DFT results

crystal	space group	system	theory	remark	result
wurtzite gallium nitride	P6_3mc, No. 186	complex formed by a Sn-for-Ga substitution and a F interstitial defect, charge 0, atom: N with 3 Ga at 1.96 to 1.97 Å and 1 Sn at 2.06 Å, 2.1 Å from the defect	DFT-r2SCAN	-	ground-state partial charge on nitrogen from Bader analysis -1.60 e; shift in the QTAIM atomic charge of N from its value in the defect-free crystal 0.01 e
clean NiSi(010) surface (indexed in Pnma with b as the shortest axis)	-	N atom (bonded to C and N, and to Si of the surface) of intact adsorbed benzotriazole, coverage 0.89 per nm²	r²SCAN on r²SCAN+rVV10 geometries	the thin slab distorts; the surface is metastable, as it has a lower form	initial-state Bader charge of N (no core hole) -1.10 e; Bader atomic charge q(N) in the core-hole final state, hole charge counted -1.04 e; adsorbate's uptake of Bader electrons in response to core ionisation (overstates the charge transfer) 0.60
bare TiN(100)	-	surface N atom (bonded to 5 Ti, and to Ti of the adsorbate; 0.1 Å above the adsorbate-free surface's top heavy atom) beside intact adsorbed TiCl4, coverage 0.86 per nm²	r²SCAN on r²SCAN+rVV10 geometries	-	initial-state Bader charge of N (no core hole) -1.85 e; Bader atomic charge q(N) in the core-hole final state, hole charge counted -1.55 e
NH2/NH-terminated β-Si3N4(10-10) with 4.5 NH2 nm⁻² and 4.5 NH nm⁻²	-	surface N atom (bonded to 2 H, and to O of the adsorbate; donating an H bond to N; 0.5 Å above the adsorbate-free surface's top heavy atom) beside reacted atomic O (turned into H2NO (with NH2 from the slab, on Si)), coverage 0.76 per nm²	r²SCAN on r²SCAN+rVV10 geometries	other products may be lower	initial-state Bader charge of N (no core hole) -0.63 e
OH-terminated α-cristobalite SiO2(101) bearing 4.9 single Si–OH groups per square nanometer	-	N atom (in a molecule with no bond to the surface; bonded to 2 N; accepting 2 H bonds from O) of intact adsorbed benzotriazole, coverage 0.61 per nm²	r²SCAN on r²SCAN+rVV10 geometries	-	initial-state Bader charge of N (no core hole) -0.09 e; Bader atomic charge q(N) in the core-hole final state, hole charge counted -0.37 e; adsorbate's uptake of Bader electrons in response to core ionisation (overstates the charge transfer) 0.10
clean Ir(111)	-	N atom (in C2H6N; bonded to 2 C, and to Ir of the surface) of reacted Sn(NMe2)4 (split into C6H18N3Sn (on Ir) and C2H6N (on Ir)), coverage 0.98 per nm²	r²SCAN on r²SCAN+rVV10 geometries	other products may be lower	initial-state Bader charge of N (no core hole) -1.05 e; Bader atomic charge q(N) in the core-hole final state, hole charge counted -1.11 e; adsorbate's uptake of Bader electrons in response to core ionisation (overstates the charge transfer) 0.82
bare CoSi2(111), ending in a Si-Co-Si trilayer	-	N atom (bonded to 2 C and Hf, and to Si of the surface; one of 3 alike) of intact adsorbed Hf(NMe2)4, coverage 0.91 per nm²	r²SCAN on r²SCAN+rVV10 geometries	-	initial-state Bader charge of N (no core hole) -1.51 e; Bader atomic charge q(N) in the core-hole final state, hole charge counted -1.33 e; adsorbate's uptake of Bader electrons in response to core ionisation (overstates the charge transfer) 0.53
wurtzite aluminum nitride	P6_3mc, No. 186	Na-for-Al substitution, charge -2, atom: N with 3 Al at 1.80 to 1.81 Å and 1 Na at 2.17 Å, 2.2 Å from the defect	DFT-r2SCAN	-	ground-state partial charge on nitrogen from Bader analysis -2.36 e; shift in the QTAIM atomic charge of N from its value in the defect-free crystal 0.05 e
hydroxylated m-ZrO2(-111) at a bridging OH coverage of 4.5 nm⁻²	-	N atom (in C6H18HfN3; bonded to 2 C and Hf) of the adsorbed product of the step O-H* + Hf(NMe2)4 → O-Hf(NMe2)3* + HNMe2, coverage 0.75 per nm²	r²SCAN on r²SCAN+rVV10 geometries	the product may have lower forms	initial-state Bader charge of N (no core hole) -1.29 e; Bader atomic charge q(N) in the core-hole final state, hole charge counted -1.20 e; adsorbate's uptake of Bader electrons in response to core ionisation (overstates the charge transfer) 0.21
ruthenium	P6_3/mmc, No. 194	decohesion at a (0001) layer of interstitial nitrogen atoms, 3.95 N per nm² or 1 per 4 primitive cells of the plane, neutral cell, cut between atomic planes 2.13 Å apart, with N in the crystal before cleaving	DFT-r2SCAN	-	Bader charge on N -1.16 e; shortest N-Ru interatomic distance 2.026 Å; dilation normal to the plane of the sheet 0.14 Å
bare Si(100), with buckled dimers (p(2×2))	-	N atom (bonded to 2 C and Si, and to Si of the surface; one of 2 alike) of intact adsorbed SiH(NMe2)3, coverage 0.85 per nm²	r²SCAN on r²SCAN+rVV10 geometries	at best metastable, as a reacted form is lower	initial-state Bader charge of N (no core hole) -1.60 e; Bader atomic charge q(N) in the core-hole final state, hole charge counted -1.40 e; adsorbate's uptake of Bader electrons in response to core ionisation (overstates the charge transfer) 0.24; initial-state N 1s CLS range over like atoms (max − min) 0.10 eV
amorphous HfO2 capacitor with TiN(001) electrodes and 5.2 excess O atoms per nm²	-	N atom (bonded to 5 Ti at 2.04 to 2.15 Å; 3.5 Å from the defect's centre; in the electrode's outer plane) at Si on Hf's site (3.1 Å into the amorphous HfO2 from the electrode's outer plane) in a stack	DFT-r2SCAN	one small model of the interface; the stack has a lower, rebuilt form	ground-state atoms-in-molecules (AIM) charge on N -1.66 e
IrAl	Pm-3m	N migration by the interstitial mechanism, at the highest saddle for diffusion in three dimensions, N next to 2 Al and 3 Ir	DFT-r2SCAN	the real crystal is probably full of vacancies, unlike this ideal one	Bader charge on N -1.66 e; QTAIM atomic basin volume of N 9.9 Å^3
sinoite (disilicon dinitride oxide)	-	complex formed by a C-for-N substitution and a H interstitial defect, charge 0	DFT-r2SCAN	-	N Bader charge averaged over 2 atoms located 3.1 Å from the center of the defect -2.31 e; N Bader charge averaged over 2 atoms located 3.3 Å from the center of the defect -2.31 e; Bader charge of one O atom 3.3 Å from the defect center -1.64 e; Bader charge of one Si atom 4.2 Å from the defect center 3.12 e; Bader charge of one Si atom 4.5 Å from the defect center 3.13 e
hydroxylated anatase TiO2(001) slab with 4.7 terminally bound OH per nm² of surface	-	N atom (in C6H6N; bonded to H and C, and to Ti of the surface) of the adsorbed product of the step OH* + aniline → NHPh* + H2O, coverage 0.78 per nm²	r²SCAN on r²SCAN+rVV10 geometries	the real surface's full reconstruction is left out; the product may have lower forms	initial-state Bader charge of N (no core hole) -1.32 e; Bader atomic charge q(N) in the core-hole final state, hole charge counted -1.24 e; adsorbate's uptake of Bader electrons in response to core ionisation (overstates the charge transfer) 0.39
boron nitride	F-43m, No. 216	native N interstitial, charge -1	DFT-r2SCAN	-	Bader charge of one N atom 0.0 Å from the defect center -1.53 e; Bader charge of one N atom 1.3 Å from the defect center -1.53 e; B Bader charge averaged over 2 atoms located 1.4 Å from the center of the defect 2.21 e; B Bader charge averaged over 2 atoms located 2.2 Å from the center of the defect 2.21 e; N Bader charge averaged over 4 atoms located 2.3 Å from the center of the defect -2.20 e; B Bader charge averaged over 2 atoms located 2.5 Å from the center of the defect 2.19 e